gaseous BH2(PH3), name: dihydrido(phosphine)boron / binary-encounter-Bethe (BEB) theory on Hartree-Fock orbitals with an ωB97M-V threshold (remark: not checked against measurements) / total electron impact ionisation cross-section at 50 eV 7.66 Å² / total electron impact ionisation cross-section at 70 eV 7.72 Å² / total electron impact ionisation cross-section at 100 eV 7.19 Å² / total electron impact ionisation cross-section at 200 eV 5.34 Å² / total electron impact ionisation cross-section at 500 eV 2.98 Å² / total electron impact ionisation cross-section at 1000 eV 1.77 Å²
gaseous Ca(allyl), name: (allyl)calcium / binary-encounter-Bethe (BEB) theory on Hartree-Fock orbitals with an ωB97M-V threshold (remark: not checked against measurements) / total electron impact ionisation cross-section at 50 eV 12.7 Å² / total electron impact ionisation cross-section at 70 eV 12.3 Å² / total electron impact ionisation cross-section at 100 eV 11.3 Å² / total electron impact ionisation cross-section at 200 eV 8.32 Å² / total electron impact ionisation cross-section at 500 eV 4.64 Å² / total electron impact ionisation cross-section at 1000 eV 2.76 Å²
gaseous Nb(SH), name: (sulfanyl)niobium / binary-encounter-Bethe (BEB) theory on Hartree-Fock orbitals with an ωB97M-V threshold (remark: not checked against measurements; Hartree-Fock's electronic state may differ from DFT's) / total electron impact ionisation cross-section at 50 eV 10.6 Å² / total electron impact ionisation cross-section at 70 eV 10.4 Å² / total electron impact ionisation cross-section at 100 eV 9.68 Å² / total electron impact ionisation cross-section at 200 eV 7.23 Å² / total electron impact ionisation cross-section at 500 eV 4.07 Å² / total electron impact ionisation cross-section at 1000 eV 2.43 Å²
gaseous Y(SH)2, name: bis(sulfanyl)yttrium / binary-encounter-Bethe (BEB) theory on Hartree-Fock orbitals with an ωB97M-V threshold (remark: not checked against measurements; Hartree-Fock's electronic state may differ from DFT's) / total electron impact ionisation cross-section at 50 eV 13.3 Å² / total electron impact ionisation cross-section at 70 eV 13.2 Å² / total electron impact ionisation cross-section at 100 eV 12.2 Å² / total electron impact ionisation cross-section at 200 eV 9.01 Å² / total electron impact ionisation cross-section at 500 eV 5.02 Å² / total electron impact ionisation cross-section at 1000 eV 2.98 Å²
gaseous Au(C2H4), name: (ethylene)gold / binary-encounter-Bethe (BEB) theory on Hartree-Fock orbitals with an ωB97M-V threshold (remark: not checked against measurements; Hartree-Fock's electronic state may differ from DFT's) / total electron impact ionisation cross-section at 50 eV 10.9 Å² / total electron impact ionisation cross-section at 70 eV 11.4 Å² / total electron impact ionisation cross-section at 100 eV 11.1 Å² / total electron impact ionisation cross-section at 200 eV 8.95 Å² / total electron impact ionisation cross-section at 500 eV 5.35 Å² / total electron impact ionisation cross-section at 1000 eV 3.27 Å²
gaseous HiPr-amd, name: N,N'-diisopropylacetamidine / binary-encounter-Bethe (BEB) theory on Hartree-Fock orbitals with an ωB97M-V threshold (remark: not checked against measurements) / total electron impact ionisation cross-section at 50 eV 23.0 Å² / total electron impact ionisation cross-section at 70 eV 24.6 Å² / total electron impact ionisation cross-section at 100 eV 24.2 Å² / total electron impact ionisation cross-section at 200 eV 19.3 Å² / total electron impact ionisation cross-section at 500 eV 11.4 Å² / total electron impact ionisation cross-section at 1000 eV 6.90 Å²
gaseous Rh(EtCp)(CO)2, name: dicarbonyl(ethylcyclopentadienyl)rhodium / binary-encounter-Bethe (BEB) theory on Hartree-Fock orbitals with an ωB97M-V threshold (remark: not checked against measurements; Hartree-Fock's electronic state may differ from DFT's) / total electron impact ionisation cross-section at 50 eV 23.1 Å² / total electron impact ionisation cross-section at 70 eV 25.1 Å² / total electron impact ionisation cross-section at 100 eV 25.0 Å² / total electron impact ionisation cross-section at 200 eV 20.5 Å² / total electron impact ionisation cross-section at 500 eV 12.4 Å² / total electron impact ionisation cross-section at 1000 eV 7.61 Å²
gaseous TiS, name: titanium monosulfide / binary-encounter-Bethe (BEB) theory on Hartree-Fock orbitals with an ωB97M-V threshold (remark: not checked against measurements; Hartree-Fock's electronic state may differ from DFT's) / total electron impact ionisation cross-section at 50 eV 9.40 Å² / total electron impact ionisation cross-section at 70 eV 9.16 Å² / total electron impact ionisation cross-section at 100 eV 8.40 Å² / total electron impact ionisation cross-section at 200 eV 6.24 Å² / total electron impact ionisation cross-section at 500 eV 3.53 Å² / total electron impact ionisation cross-section at 1000 eV 2.11 Å²
gaseous Sb(SiMe3), name: (trimethylsilyl)antimony / binary-encounter-Bethe (BEB) theory on Hartree-Fock orbitals with an ωB97M-V threshold (remark: not checked against measurements) / total electron impact ionisation cross-section at 50 eV 17.4 Å² / total electron impact ionisation cross-section at 70 eV 17.5 Å² / total electron impact ionisation cross-section at 100 eV 16.3 Å² / total electron impact ionisation cross-section at 200 eV 12.2 Å² / total electron impact ionisation cross-section at 500 eV 6.82 Å² / total electron impact ionisation cross-section at 1000 eV 4.05 Å²
gaseous Mo(acac)2, name: bis(acetylacetonato)molybdenum / binary-encounter-Bethe (BEB) theory on Hartree-Fock orbitals with an ωB97M-V threshold (remark: not checked against measurements; Hartree-Fock's electronic state may differ from DFT's) / total electron impact ionisation cross-section at 50 eV 30.0 Å² / total electron impact ionisation cross-section at 70 eV 32.5 Å² / total electron impact ionisation cross-section at 100 eV 32.4 Å² / total electron impact ionisation cross-section at 200 eV 26.6 Å² / total electron impact ionisation cross-section at 500 eV 16.0 Å² / total electron impact ionisation cross-section at 1000 eV 9.81 Å²
gaseous Ta(OH), name: hydroxotantalum / binary-encounter-Bethe (BEB) theory on Hartree-Fock orbitals with an ωB97M-V threshold (remark: not checked against measurements; Hartree-Fock's electronic state may differ from DFT's) / total electron impact ionisation cross-section at 50 eV 7.70 Å² / total electron impact ionisation cross-section at 70 eV 7.71 Å² / total electron impact ionisation cross-section at 100 eV 7.26 Å² / total electron impact ionisation cross-section at 200 eV 5.63 Å² / total electron impact ionisation cross-section at 500 eV 3.29 Å² / total electron impact ionisation cross-section at 1000 eV 2.00 Å²
gaseous GaMe(vinyl), name: methyl(vinyl)gallium / binary-encounter-Bethe (BEB) theory on Hartree-Fock orbitals with an ωB97M-V threshold (remark: not checked against measurements) / total electron impact ionisation cross-section at 50 eV 10.8 Å² / total electron impact ionisation cross-section at 70 eV 11.3 Å² / total electron impact ionisation cross-section at 100 eV 10.9 Å² / total electron impact ionisation cross-section at 200 eV 8.60 Å² / total electron impact ionisation cross-section at 500 eV 5.16 Å² / total electron impact ionisation cross-section at 1000 eV 3.20 Å²